Calculated properties

PET-OMAD-S (machine-learned potential) predicts that SnSi6C2Ge5 (R3m) has a shear modulus (VRH average) of 49.46 GPa, an E<sub>VRH</sub> of 125.3 GPa, an elastic stiffness constant C<sub>11</sub> of 156.9 GPa, an elastic stiffness constant C<sub>12</sub> of 55.43 GPa, an elastic stiffness constant C<sub>13</sub> of 47.18 GPa and an elastic stiffness constant C<sub>33</sub> of 196.3 GPa.